(10-11)-oriented AgBi$_{6}$In$_{12}$ surface (R-3, rhombohedral), film 16.2 angstroms in thickness by BEEF-vdW (remark: doubtful: it includes the strain energy of another functional's geometry) → surface formation energy 0.34 J m⁻²